Computed values

According to r²SCAN+rVV10, the reaction O-H* + InCp → O-In* + CpH (first ligand exchange) on hydroxylated wurtzite ZnO(0001), with 5.6 bridging OH per nm² (1.08 nm² cell) (remark: not checked against measurements; the polar slab has an unscreened field) has a reaction energy ΔE, separated reactants → separated products of 0.03 eV, a reaction energy from separated reactants to adsorbed products, before desorption of -0.49 eV and a desorption energy of the gaseous product of 0.52 eV.
According to PBEsol ΔSCF on r²SCAN+rVV10 geometries, a surface Al atom (bonded to 3 O, and to Cl of the adsorbate; 0.2 Å below the adsorbate-free surface's top heavy atom) beside intact adsorbed AlCl3 on clean a-Al2O3 slab (coverage 0.90 × 10¹⁴ cm⁻²) (remark: its lab check passed, but had no case like this; one small patch, and a learned potential made the glass; partly dissociated, with a bond stretched by over 18%; a bond of the surface opens) has a binding energy offset of the aluminum 2p3/2 photoemission peak from the substrate's own peak of 0.47 eV.
At the HSE06 level, Li on Ga's site next to Zn on Ga's site in β-Ga2O3 (space group C2/m) (in its lowest form at each charge) (remark: the supercell may bias an open shell's anisotropy; not checked against measurements) shows a Fermi level above EV at which the stable charge state changes between 0 and -1, for a hydrostatic volume change of -1.5% of 1.614 eV, a Fermi level above EV at which the stable charge state changes between 0 and -1, for a hydrostatic volume change of +1.5% of 1.638 eV, a (0/-1) charge transition level above the VBM at -2% biaxial strain in the (001) plane of 1.510 eV, a (0/-1) charge transition level above the VBM at +2% biaxial strain in the (001) plane of 1.627 eV, a thermodynamic transition level ε(0/-1) relative to the valence band maximum, uniaxial stress along [100] giving -1% strain of 1.587 eV and a thermodynamic transition level ε(0/-1) relative to the valence band maximum, uniaxial stress along [100] giving +1% strain of 1.664 eV.
At the HSE06 ΔSCF on r²SCAN+rVV10 geometries level, a C atom (in a molecule with no bond to the surface; bonded to 3 H and C; one of 2 alike) of intact adsorbed Hf(MeCp)2Me(OMe) on β-Si3N4 (0001) with surface densities of 6.0 nm⁻² for NH2 and 6.0 nm⁻² for NH (coverage 0.67 × 10¹⁴ cm⁻²) (remark: not checked against measurements) shows a core-level C 1s binding-energy shift (relative to C bonded to 3 H and C in gaseous Hf(MeCp)2Me(OMe)) of -1.33 eV.